Calculated properties

Compound  System  Functional  Remark  Length of the hop over the barrier [Å]  Largest net move of an atom of the glass in the hop over the barrier [Å]  Barrier of that single hop from its shallower side (at coarser settings) [eV]  Barrier of that single hop from its deeper side (at coarser settings) [eV]
densified SiO2 glass  one Ne atom, at the migration bottleneck of one glass model, centred 1.93 Å from the nearest atom before gas insertion, tightest contact 2.20 Å from guest Ne to host O  r2SCAN+rVV10  the glass is a bond-switching model  5.6  0.3  0.55  1.01